DFT results

first-order quasi-harmonic phonons in HSE06 (with r²SCAN's k-mesh correction) predicts that monoclinic Ca2InTaO6 (P2_1/c, no. 14) has a volume at 300 K with vibrations by HSE06 of 12.62 Å³ per atom and a share of the positive part of the expansion at 300 K that modes with a negative Grüneisen parameter cancel, by HSE06 of 0.00 %.

r²SCAN+rVV10 gives chalcopyrite MgSnSb2 a volume of 34.3 Å³ per atom.